First-principles data

With r²SCAN, we obtain for orthorhombic Sr2Ta2O7 (space group Cmc2_1) a dominant Raman mode frequency of 829 cm^-1, a percentage contribution of the strongest mode to the total integrated Raman intensity of 26, a scattering efficiency of the strongest Raman line of 240 ×10⁻⁹ per cm per sr, a total Raman scattering efficiency of 890 ×10⁻⁹ per cm per sr and an average electronic permittivity ε_el of 4.12.
With r2SCAN and HSE06, we obtain for triclinic Gd3Y13O24 (space group P1) a high-frequency dielectric constant of 3.59, a lattice contribution to the permittivity ε_latt of 9.26, a refractive index n of 1.89, a Δn of 0.001, a below-bandgap Fresnel reflectance of 0.095 and a clamped-ion polarisability of 66.7 Å³ per formula unit.